DFT results

PBE+D4 run on GaAlAsSb in R3m, using the GaAlPSb cell parameters finished: calculated band gap = 0.4 eV
HSE03 run on SnSSe, sheet finished: calculated band gap = 1.5 eV
GGA-PBEsol run on ReNbS₂Te₂, sheet, isotropic in-plane strain of +1.2% finished: calculated band gap = 0.6 eV
HSE run on HfTi₂VO₈ in Pm finished: calculated band gap = 2.9 eV
HSEsol run on ScSbSe₂Te in R3m, +0.75% axial strain in the [1-100] direction finished: calculated band gap = 0.7 eV
rSCAN run on NbW₂C₃ in P3m1, P3m1-ordered, unlike-pair fraction 17% finished: calculated band gap = 0.0 eV
vdW-DF-C09 run on Pb₂Ti₂P₃Cl₃ in P-6m2, 0.5 GPa finished: calculated band gap = 0.0 eV
GGA-PBEsol run on HfSiGe₂ in P3m1 finished: calculated band gap = 0.0 eV
LDA run on Au₂WS₄ in Ima2 finished: calculated band gap = 0.0 eV
GGA-PBE run on SnNb₃C₂Ge₂ in P3m1 finished: calculated band gap = 0.0 eV
RPBE run on Pd₃PtGe₂V₂ in Pm finished: calculated band gap = 0.0 eV
GGA-PBE run on ZnIrAs₂ in R3m finished: calculated band gap = 0.0 eV
HSE run on B3 ZnO finished: calculated band gap = 2.3 eV [experiment: band gap 3.27 eV (zinc blende)]
HSE06@PBE run on CdP4 in P41212 finished: calculated band gap = 1.7 eV [experiment: CdP4 (monoclinic, P21/c): band gap 1.15 eV (polycrystal, thermal gap from electrical measurements, resistivity and Hall constant)]
HSE run on Pb2SnTiO6 in Pmm2, +6.75% shear strain between [100] and [001] finished: calculated band gap = 3.1 eV
LDA run on CoAg in P3m1, -1% biaxial strain in the (0001) plane finished: calculated band gap = 0.0 eV
HSE06@PBE run on WMo₃Te₈ in Pmm2, +2% strain along the [001] axis, no transverse cell relaxation (remark: doubtful: the step to a band edge, which was taken from another method's bands, may not hold here) finished: calculated band gap = 1.1 eV
HSE06@PBE run on In₂GaAlP₄ in P-4m2, biaxial ε∥ = +1%, (001) plane finished: calculated band gap = 2.0 eV [experiment: unstrained Al0.25Ga0.25In0.5P (alloy, F-43m): band gap 2.25 eV (disordered alloy, at direct-indirect crossover composition)]
PBE0@PBE run on HfSnSi₂O₈ in P2, (010) biaxial strain, ε∥ = +2%, ε⊥ = 0 finished: calculated band gap = 5.5 eV
LDA run on RuMo in P4/mmm finished: calculated band gap = 0.0 eV [experiment: Mo0.5Ru0.5 (alloy): band gap 0 eV (a metal, no gap)]
AM05 run on CdCu₂ in I4/mmm finished: calculated band gap = 0.0 eV
LDA run on Sb₂Te₃ in R-3m, biaxial ε∥ = -1%, (0001) plane finished: calculated band gap = 0.0 eV [experiment: unstrained Sb2Te3 (tetradymite, R-3m): band gap 0.3 eV (298 K)]
rev-vdW-DF2 run on InLiO in C2/m, at 8 GPa finished: calculated band gap = 0.0 eV
PBE0@PBE run on CdAl4O7 in C2/c, +2.4% uniaxial strain along [100], other dimensions held finished: calculated band gap = 5.4 eV
GGA-PBEsol run on HfZr₃O₈ in Pmm2, biaxial ε∥ = +1%, (010) plane finished: calculated band gap = 4.0 eV
HSE run on GeSSe, sheet, using the SnSSe cell parameters finished: calculated band gap = 1.1 eV
HSE run on BaAl₂HfO₆ in P4/mmm finished: calculated band gap = 3.5 eV
r²SCAN run on Y3Al2 in P42/mnm, +2.4% uniaxial strain along [001] finished: calculated band gap = 0.0 eV
LDA run on vacancy-ordered double perovskite Rb₂SnBr₆, 4 GPa finished: calculated band gap = 0.4 eV
GGA-PBE run on InAl₃O₆ in R3, biaxial ε∥ = +1.6%, (0001) plane finished: calculated band gap = 3.5 eV
HSE run on SnHgSe₂ in Cm finished: calculated band gap = 0.5 eV
PBE+D4 run on Cd₂SSe in P3m1, biaxial ε∥ = +2.25%, (0001) plane finished: calculated band gap = 0.8 eV